Calculated properties

[DFT (r2SCAN)] tetragonal Cr2Mn3Ga (P4/mmm), (103) surface plane: surface energy per unit area = 1.43 J m⁻²
[harmonic phonons (r2SCAN+U+rVV10, with PBEsol+U's Born charges)] monoclinic MnTaOF5·4H2O (P2_1): minimum Γ-point optical phonon frequency using r2SCAN with a Hubbard U correction (imaginary modes negative) = 37 1/cm, max. phonon frequency at q = 0 (r2SCAN+U, without NAC) = 3722 1/cm, lowest phonon frequency at cell-doubling wave vectors (r2SCAN+U, negative if imaginary) = 27 1/cm, largest imaginary phonon frequency (r2SCAN+U, reported as negative, 0 if none) = 0 1/cm, highest lattice vibrational frequency from r2SCAN with a Hubbard U correction = 3724 1/cm, average phonon frequency (r2SCAN+U) = 861 1/cm
[DFT (r2SCAN)] trigonal Ti6CO2 (P-31m), (0001) surface plane, slab: large: H adsorption energy (r2SCAN) = -1.23 eV
[DFT (r2SCAN)] cubic Ti3InN (Pm-3m), (100) surface plane: r2SCAN-calculated energy of nondissociative adsorption of H2 = -0.37 eV
[DFT (r2SCAN)] Sr3NiZn2 (Pnma): V/N = 29.4 A^3/atom
[DFT (r2SCAN)] Ta3Ga2N (P4132), interstitial C: C binding energy (one added atom) = -3.10 eV, volume occupied by a single inserted C atom = 9.8 Å³, total magnetic moment of the cell with one extra C atom relative to the pristine cell = 0.00 μ_B
[DFT (r2SCAN)] orthorhombic NbGaSi (Fdd2): density ρ = 6.80 g/cm^3, E_hull (compound itself excluded from the hull) = 96 meV atom⁻¹, cohesive energy = 5.03 eV per atom, density of states at the Fermi level = 0.30 per eV per atom
[DFT (r2SCAN)] Ag2CdGeS4 (Pmn21): density ρ = 4.77 g/cm^3, E_hull (compound itself excluded from the hull) = -10 meV atom⁻¹, cohesive energy = 3.24 eV per atom; vs experimental value: density 4.8334 g/cm³ (orthorhombic, Pmn2_1, X-ray density)
[DFT (r2SCAN)] rhombohedral V6Fe7 (R-3m), (10-17) surface plane: surface energy per unit area = 2.58 J m⁻²
[r2SCAN+U] Ca2TiWO6 (P21/c): G = 87 GPa, Young's modulus = 226 GPa
[DFT (r2SCAN)] rhombohedral CrBO3 (R-3c): calculated bandgap = 2.55 eV
[r2SCAN+rVV10, against HSE06's band edges] monoclinic PbPtBr6 (C2/c), Sb dopant on a Pt site: donor transition level below the conduction band minimum = 1.08 eV, acceptor level position above Ev = 1.73 eV, deepest defect level measured from the nearest band edge = 1.08 eV